According to rev-vdW-DF2//r2SCAN+rVV10, the reaction N(surface) + 3/2 F2(g) → 3 F(surface) + 1/2 N2(g) on GaN(10-10) with Ga–F and N–H capping, one per top atom, after 1.0 N per nm² have each given way to 3 F (0.99 nm^2 surface supercell) (remark: not checked against measurements; a rebuilt layer, which a real surface needn't reach) has a mean energy of reaction for building up this coverage from zero of -7.88 eV.

At the rev-vdW-DF2//r2SCAN+rVV10 level, the reaction HCl(g) → HCl(surface, split or whole) on Si(111)-(2×2) with adatoms and rest atoms and 7.8 HCl nm⁻² adsorbed on the initially clean surface (1.53 nm^2 surface supercell) (remark: r2SCAN+rVV10 missed its lab check on metals; a rebuilt layer, which a real surface needn't reach) shows a mean energy of reaction for building up this coverage from zero of -1.71 eV and an average reaction energy from 5.9 per nm² to this coverage of -0.42 eV.

According to r2SCAN+rVV10, the reaction H(g) → H(surface) on H adsorbed on clean Rh(100), coverage 7.0 nm⁻² (1.15 nm^2 surface supercell) (remark: this method missed its lab check; its electronic state is in doubt) has a mean energy of reaction for building up this coverage from zero of -2.98 eV.

According to HSE06//r2SCAN+rVV10, the reaction HCl(g) → HCl(surface, split or whole) on Ge(110) bearing one H per top Ge atom, following adsorption of 0.7 HCl per nm² (1.36 nm^2 surface supercell) (remark: r2SCAN+rVV10 missed its lab check on metals; a rebuilt layer, which a real surface needn't reach) has a mean energy of reaction for building up this coverage from zero of 0.08 eV.